Simulation summary

Formula	Symmetry	System	Functional	Mean density of states in a window of roughly ±0.2 eV centred on EF [states/eV per atom]
AlTi2W	P4/mmm	(110) surface, 6.8 Å film	GGA-PBEsol	1.234